DFT results

YRe2Ga2C in P4/mmm, keeping the YMn2Ga2C lattice by hybrid DFT (HSE06) → density of states within about 0.2 eV of the Fermi energy 0.359 states/eV per atom
PbO2 in C2/m by DFT (PBEsol) → density of states within about 0.2 eV of the Fermi energy 0.136 states/eV per atom
AgTlGeH6 in P312 by hybrid DFT (HSE06) → density of states within about 0.2 eV of the Fermi energy 0.038 states/eV per atom, elastic constant C11 14.74 GPa, elastic constant C12 56.86 GPa, elastic constant C13 14.59 GPa, elastic constant C33 24.37 GPa, elastic constant C44 7.00 GPa
Mg3TiRh4 in P4/mmm by WC → density of states within about 0.2 eV of the Fermi energy 0.390 states/eV per atom
CaAl2Ge2 in P-3m1 by r²SCAN+rVV10 → density of states within about 0.2 eV of the Fermi energy 0.067 states/eV per atom
Ni3Cu in I4/mmm by DFT (PBEsol) → density of states within about 0.2 eV of the Fermi energy 1.237 states/eV per atom, mean carrier speed at the Fermi energy 2.152 10⁵ m/s, spin polarization near E_F -67.55 %, largest local magnetic moment (spin contribution) 0.545 μ_B
TiMoC in P31m by SCAN → density of states within about 0.2 eV of the Fermi energy 0.592 states/eV per atom
TiAuZn in P63/mmc by MS2 → density of states within about 0.2 eV of the Fermi energy 0.575 states/eV per atom